formula & symmetry & system & functional & remark & formation enthalpy [eV] & lab value \\
\hline
lonsdaleite (C) & P6_3/mmc & neutral vacancy, 72-atom cell, from the pure elements & r2SCAN+rVV10 & doubtful: it includes the strain energy of another functional's geometry & 6.43 & C (graphite, P63/mmc): vacancy formation energy 7 eV \\